orthorhombic SrYSc4Ga2Si2S2 (Cmcm) | r2SCAN meta-GGA | theoretical density: 4.01 g/cm3 | E_hull (compound itself excluded from the hull): 109 meV/atom | cohesive energy (E_coh): 4.79 eV atom⁻¹ | density of states at the Fermi level: 0.48 per eV per atom